DFT results

An O atom (bonded to 1 In, 1 Ga and 2 Zn; 3.18 Å from the defect) at an O vacancy (charge 0; the missing O was bonded to 1 In and 2 Zn; nearest metals Zn at 1.9 Å, In at 1.9 Å, Zn at 2.3 Å, Ga at 2.8 Å and Ga at 3.0 Å) in InGaZnO4 in the amorphous state was studied in HSE06 on r2SCAN geometries (remark: such values missed their lab check; a learned potential made the glass), where its ¹⁷O quadrupolar coupling constant C_Q equals -2.53 MHz.

An O atom (bonded to 3 In and 1 Zn; 3.09 Å from the defect) at interstitial H (charge -1; as H on metal; nearest metals In at 1.7 Å, Zn at 2.3 Å, Ga at 3.0 Å, In at 3.4 Å and In at 3.4 Å) in amorphous In-Ga-Zn oxide (In:Ga:Zn = 2:1:1) was studied in r²SCAN (remark: such values missed their lab check; a learned potential made the glass; usually not the lowest form at this charge), where its ¹⁷O quadrupolar coupling constant C_Q equals -2.38 MHz and its electric field gradient asymmetry parameter equals 0.64.

An O atom (bonded to 1 In, 1 Ga and 1 Zn; 3.19 Å from the defect) at an O vacancy holding one H (charge +1; as H on metal; the missing O was bonded to 3 In and 1 Ga; nearest metals In at 2.0 Å, In at 2.2 Å, In at 2.3 Å, Ga at 2.8 Å and Zn at 3.2 Å) in amorphous In-Ga-Zn oxide (In:Ga:Zn = 3:1:2) was studied in LAK on r2SCAN geometries (remark: such values missed their lab check; a learned potential made the glass), where its ¹⁷O quadrupolar coupling constant C_Q equals 4.53 MHz.

Within HSE06 on r2SCAN geometries, an O atom (bonded to 5 Zn; 2.91 Å from the defect) at an O vacancy (charge +2; the missing O was bonded to 4 Zn; nearest metals Zn at 2.1 Å, Zn at 2.3 Å, Zn at 2.3 Å, Zn at 2.4 Å and Zn at 2.9 Å) in amorphous Ga-Zn oxide (Ga:Zn = 1:5) (remark: such values missed their lab check; a learned potential made the glass) is found to have a ¹⁷O quadrupolar coupling constant C_Q of 2.63 MHz.

An O atom (of a hydroxyl; neighbours Zn at 2.01 Å (which has 4 O), Ga at 2.19 Å (5 O), In at 2.21 Å (6 O); H at 0.980 Å; 0.98 Å from the defect) at interstitial H (charge +1; as a hydroxyl; nearest metals Zn at 2.3 Å, In at 2.3 Å, Zn at 2.4 Å, Ga at 2.7 Å and Zn at 3.0 Å) in amorphous mixed oxide of indium, gallium and zinc in the atomic proportions 2:1:3 was studied in r²SCAN (remark: such values missed their lab check; a learned potential made the glass), where its ¹⁷O quadrupolar coupling constant C_Q equals -4.96 MHz and its electric field gradient asymmetry parameter equals 0.44.

An O atom (bonded to 3 In and 1 Ga; 3.44 Å from the defect) at interstitial H (charge -1; as H on metal; nearest metals Ga at 1.8 Å, In at 1.9 Å, In at 2.7 Å, Ga at 2.9 Å and Ga at 3.4 Å) in non-crystalline In-Ga oxide of metal composition In:Ga = 1:2 was studied in HSE06 on r2SCAN geometries (remark: such values missed their lab check; a learned potential made the glass; usually not the lowest form at this charge), where its ¹⁷O quadrupolar coupling constant C_Q equals 1.55 MHz.

Within r2SCAN with semicore states, an O atom (bonded to 1 In and 3 Zn at 1.94 to 2.22 Å) in amorphous In-Ga-Zn oxide (In:Ga:Zn = 1:1:2) (defect-free, quenched sample 1) (remark: such values missed their lab check; a learned potential made the glass) is found to have a ¹⁷O quadrupolar coupling constant C_Q of -1.46 MHz.

An O atom (bonded to 1 In, 1 Ga and 1 Zn; 2.67 Å from the defect) at interstitial H (charge -1; as H on metal; nearest metals Zn at 1.7 Å, Zn at 1.8 Å, In at 2.4 Å, In at 3.2 Å and Ga at 3.2 Å) in amorphous mixed oxide of indium, gallium and zinc in the atomic proportions 4:2:3 was studied in r²SCAN (remark: such values missed their lab check; a learned potential made the glass; usually not the lowest form at this charge; includes a lasting rearrangement of the glass), where its ¹⁷O quadrupolar coupling constant C_Q equals 4.89 MHz and its electric field gradient asymmetry parameter equals 0.15.

An O atom (bonded to 3 In and 1 Ga; 3.94 Å from the defect) at an O vacancy holding one H (charge -1; as H on metal; the missing O was bonded to 2 In and 1 Ga; nearest metals In at 1.4 Å, In at 1.9 Å, Ga at 2.2 Å, In at 3.4 Å and In at 3.4 Å) in non-crystalline In-Ga oxide of metal composition In:Ga = 2:1 was studied in LAK on r2SCAN geometries (remark: such values missed their lab check; a learned potential made the glass; metals trap two of the electrons, and in HSE06 such forms are almost never as stable as charge +1), where its ¹⁷O quadrupolar coupling constant C_Q equals -1.77 MHz.

An O atom (bonded to 4 Zn; 3.02 Å from the defect) at an O vacancy (charge 0; the missing O was bonded to 1 In and 3 Zn; nearest metals In at 1.2 Å, Zn at 2.0 Å, Zn at 2.4 Å, Zn at 2.8 Å and Zn at 3.3 Å) in amorphous mixed oxide of indium, gallium and zinc in the atomic proportions 3:1:1 was studied in r²SCAN (remark: such values missed their lab check; a learned potential made the glass; the sign means little, as η is near 1), where its ¹⁷O quadrupolar coupling constant C_Q equals -0.93 MHz and its electric field gradient asymmetry parameter equals 0.92.

Within HSE06 on r2SCAN geometries, an O atom (bonded to 2 In and 2 Ga at 1.89 to 2.27 Å) in amorphous mixed oxide of indium, gallium and zinc in the atomic proportions 2:1:2 (defect-free, melt-quenched sample 4) (remark: such values missed their lab check; a learned potential made the glass) is found to have a ¹⁷O quadrupolar coupling constant C_Q of -2.64 MHz.

An O atom (bonded to 2 Ga and 1 Zn; 2.91 Å from the defect) at an O vacancy holding one H (charge -1; as H on metal; the missing O was bonded to 2 Ga and 2 Zn; nearest metals Ga at 1.4 Å, Ga at 1.7 Å, Ga at 2.1 Å, Ga at 3.0 Å and Ga at 3.6 Å) in non-crystalline Ga-Zn oxide of metal composition Ga:Zn = 5:1 was studied in LAK on r2SCAN geometries (remark: such values missed their lab check; a learned potential made the glass; metals trap two of the electrons, and in HSE06 such forms are almost never as stable as charge +1), where its ¹⁷O quadrupolar coupling constant C_Q equals 3.83 MHz.

Within HSE06 on r2SCAN geometries, an O atom (bonded to 4 In; 3.73 Å from the defect) at an O vacancy (charge +2; the missing O was bonded to 3 In; nearest metals In at 2.3 Å, In at 2.3 Å, In at 2.5 Å, In at 3.1 Å and In at 3.2 Å) in amorphous In-Ga-Zn oxide (In:Ga:Zn = 10:1:1) (remark: such values missed their lab check; a learned potential made the glass) is found to have a ¹⁷O quadrupolar coupling constant C_Q of -2.64 MHz.

Within LAK on r2SCAN geometries, an O atom (bonded to 1 In and 3 Zn; 3.90 Å from the defect) at an O vacancy holding one H (charge -1; as H on metal; the missing O was bonded to 4 In; nearest metals In at 1.7 Å, In at 2.2 Å, In at 2.3 Å, In at 2.6 Å and In at 3.7 Å) in amorphous mixed oxide of indium, gallium and zinc in the atomic proportions 5:1:6 (remark: such values missed their lab check; a learned potential made the glass; it may ionize in a larger cell; metals trap two of the electrons, and in HSE06 such forms are almost never as stable as charge +1; the sign means little, as η is near 1) is found to have a ¹⁷O quadrupolar coupling constant C_Q of -1.92 MHz.

An O atom (bonded to 2 Ga and 1 Zn; 3.42 Å from the defect) at interstitial H (charge -1; as H on metal; nearest metals Ga at 1.6 Å, Zn at 1.9 Å, Ga at 2.5 Å, Zn at 3.2 Å and Zn at 3.5 Å) in amorphous mixed oxide of indium, gallium and zinc in the atomic proportions 1:3:6 was studied in r²SCAN (remark: such values missed their lab check; a learned potential made the glass; usually not the lowest form at this charge), where its ¹⁷O quadrupolar coupling constant C_Q equals 5.16 MHz and its electric field gradient asymmetry parameter equals 0.81.

An O atom (bonded to 3 Ga; 2.65 Å from the defect) (the highest in coupling of 3 such) at an O vacancy holding two H (charge +2; as one H on metal and a hydroxyl; the missing O was bonded to 3 Ga; nearest metals Ga at 1.8 Å, Ga at 1.9 Å, Ga at 2.4 Å, Ga at 3.1 Å and Ga at 3.5 Å) in Ga2O3 in the amorphous state was studied in LAK on r2SCAN geometries (remark: such values missed their lab check; a learned potential made the glass), where its ¹⁷O quadrupolar coupling constant C_Q equals 4.70 MHz.

Within HSE06 on r2SCAN geometries, an O atom (bonded to 4 Zn; 3.27 Å from the defect) (the lower in coupling of 2 such) at an O vacancy (charge +2; the missing O was bonded to 4 Zn; nearest metals Zn at 1.9 Å, Zn at 2.3 Å, Zn at 2.3 Å, Zn at 2.6 Å and Zn at 3.1 Å) in non-crystalline In-Zn oxide of metal composition In:Zn = 1:5 (remark: such values missed their lab check; a learned potential made the glass) is found to have a ¹⁷O quadrupolar coupling constant C_Q of -1.90 MHz.

An O atom (neighbours Ga at 1.97 Å (which has 3 O), Ga at 1.98 Å (6 O), In at 2.08 Å (5 O), Ga at 2.28 Å (5 O); 2.54 Å from the defect) at an O vacancy holding two H (charge 0; as two H on metals; the missing O was bonded to 1 In and 2 Ga; nearest metals Ga at 1.9 Å, Ga at 2.0 Å, In at 2.2 Å, In at 3.5 Å and Ga at 3.7 Å) in non-crystalline In-Ga oxide of metal composition In:Ga = 1:1 was studied in HSE06 on r2SCAN geometries (remark: such values missed their lab check; a learned potential made the glass), where its ¹⁷O quadrupolar coupling constant C_Q equals 4.14 MHz and its electric field gradient asymmetry parameter equals 0.72.

An O atom (bonded to 1 Ga and 3 Zn; 2.77 Å from the defect) at interstitial H (charge +1; as a hydroxyl; nearest metals Zn at 2.2 Å, Zn at 2.4 Å, Zn at 2.5 Å, Ga at 2.7 Å and Zn at 2.9 Å) in amorphous Ga-Zn oxide (Ga:Zn = 2:1) was studied in HSE06 on r2SCAN geometries (remark: such values missed their lab check; a learned potential made the glass), where its ¹⁷O quadrupolar coupling constant C_Q equals -4.17 MHz.

An O atom (bonded to 1 In and 2 Ga at 1.85 to 2.16 Å) in amorphous mixed oxide of indium, gallium and zinc in the atomic proportions 2:2:1 (defect-free, melt-quenched sample 1) was studied in r²SCAN (remark: such values missed their lab check; a learned potential made the glass), where its ¹⁷O quadrupolar coupling constant C_Q equals 5.54 MHz and its electric field gradient asymmetry parameter equals 0.06.

An O atom (bonded to 4 Zn at 1.93 to 2.02 Å) in non-crystalline Ga-Zn oxide of metal composition Ga:Zn = 1:2 (defect-free, melt-quenched sample 2) was studied in HSE06 on r2SCAN geometries (remark: such values missed their lab check; a learned potential made the glass), where its ¹⁷O quadrupolar coupling constant C_Q equals -2.57 MHz.

Within r²SCAN, an O atom (bonded to 2 In and 2 Ga; 3.76 Å from the defect) at an O vacancy holding one H (charge +1; as H on metal; the missing O was bonded to 2 In and 1 Ga; nearest metals Ga at 1.7 Å, In at 2.1 Å, In at 3.3 Å, In at 3.5 Å and Ga at 3.6 Å) in amorphous mixed oxide of indium, gallium and zinc in the atomic proportions 2:3:1 (remark: such values missed their lab check; a learned potential made the glass; the sign means little, as η is near 1) is found to have a ¹⁷O quadrupolar coupling constant C_Q of -2.34 MHz and an electric field gradient asymmetry parameter of 0.92.

An O atom (bonded to 1 In and 3 Zn at 1.90 to 2.11 Å) in amorphous mixed oxide of indium, gallium and zinc in the atomic proportions 5:1:3 (defect-free, melt-quenched sample 3) was studied in LAK on r2SCAN geometries (remark: such values missed their lab check; a learned potential made the glass; the sign means little, as η is near 1), where its ¹⁷O quadrupolar coupling constant C_Q equals -1.73 MHz.

Within LAK on r2SCAN geometries, an O atom (bonded to 3 Ga; 3.25 Å from the defect) at an O vacancy holding one H (charge -1; as H on metal; the missing O was bonded to 1 In and 2 Ga; nearest metals Ga at 1.5 Å, In at 1.6 Å, Ga at 2.3 Å, Ga at 3.3 Å and Zn at 3.6 Å) in amorphous In-Ga-Zn oxide (In:Ga:Zn = 1:4:1) (remark: such values missed their lab check; a learned potential made the glass; metals trap two of the electrons, and in HSE06 such forms are almost never as stable as charge +1) is found to have a ¹⁷O quadrupolar coupling constant C_Q of 3.97 MHz.